Formula & Symmetry & System & Functional & Remark & Result \\
\hline
tungsten platinum carbide (W$_2$Pt$_2$C) & #194 & (0001)-oriented surface, slab: large & BEEF-vdW, on RPBE's structures & - & BEEF-vdW fluorine adsorption energy E$_{ads}$ 0.00 eV \\
Dy$_2$O$_2$(CN$_2$) & #164 & (01-11)-oriented surface & DFT-r2SCAN & 4f levels left out & electron affinity (semilocal DFT) 1.54 eV; ionization potential (semilocal DFT) 5.89 eV \\
Rb2Y3BO4N2 & P63/mmc & - & DFT-r2SCAN & - & cell volume per atom 16.1 Å³ per atom \\
indium aluminum chloride (InAl$_2$Cl$_7$) & #5 & - & derived from HSE06, and from the study of self-trapping (r²SCAN, with the carrier's self-interaction removed), with any spin-orbit correction & - & calculated separation of the self-trapped hole level from the CBM (any SOC correction included in the gap) 2.52 eV \\
SnGeO$_4$ & #14 & - & DFT-HSE06 & - & calculated E$_{gap}$ 3.05 eV \\
La$_{16}$Ni$_7$VO$_{24}$F$_{16}$ & #2 & - & r²SCAN+U & - & cell volume per atom 13.6 Å³ per atom \\
CeSc$_2$In$_9$(BO$_3$)$_{12}$ & #147 & neutral vacancy on the O sublattice, O-rich & DFT-r2SCAN & - & energy of formation 5.90 eV \\
GeSeS & #14 & - & DD-RSH-CAM with spin-orbit coupling & - & calculated DD-RSH-CAM minimum direct gap minus fundamental gap 0.00 eV \\